{"formula": "orthorhombic RuAs₂ (ruthenium diarsenide)", "sg": "Cmce", "xc": "rev-vdW-DF2", "total magnetic moment per atom [Bohr magnetons per atom]": 0.00}
{"formula": "rhombohedral Sc₂₀Zr₇N₂₆", "sg": "R3m", "case": "wavelength: 555, thickness: 200", "xc": "r²SCAN, for the best-conducting or the mean polarisation", "ħω_p of the lowest plasmon (most conductive polarisation or polarisation average) [eV]": 1.97}
{"formula": "tetragonal V₂NiSi", "sg": "P4₂/mmc", "xc": "r2SCAN", "ΔHf [eV per atom]": -0.44}
{"formula": "orthorhombic BeSiO₃", "sg": "Ibam", "xc": "r2SCAN", "average volume per atom [Å^3/atom]": 10.5}
{"formula": "La4Nb4W5O27", "sg": "P4/mmm", "xc": "r2SCAN", "total magnetic moment per atom [Bohr magnetons per atom]": 0.00}
{"formula": "cubic Na₃(CN₂)(N₃)", "sg": "Pm3̄m", "xc": "SCAN", "ΔHf [eV per atom]": -0.38}
{"formula": "triclinic Ga₄Al₆BiSb₇As₂", "sg": "P1", "xc": "r²SCANh", "optical permittivity ε_opt": 11.16, "lowest optical phonon frequency at Γ [cm-1]": 56, "wavenumber of the highest vibrational mode at the Brillouin zone center with TO–LO splitting [cm-1]": 348}
{"formula": "monoclinic Sc₃ZrN₃", "sg": "Cm", "xc": "PBEsol", "K0 [GPa]": 168}